First-principles data

Calculations on monoclinic cobalt diantimonide with PBEsol yield a minimum Co–neighbor distance d$_{min}$ of 2.479 angstrom.
Calculations on CoAs2 (P21/c) with PBEsol yield a minimum Co–neighbor distance d$_{min}$ of 2.293 angstrom.
Calculations on Co3 Li4 Mn1 O8 (#12) with PBE yield a minimum Co–neighbor distance d$_{min}$ of 1.933 angstrom.
With PBEsol, we obtain for CoFe (P2/c) a minimum Co–neighbor distance d$_{min}$ of 2.406 angstrom.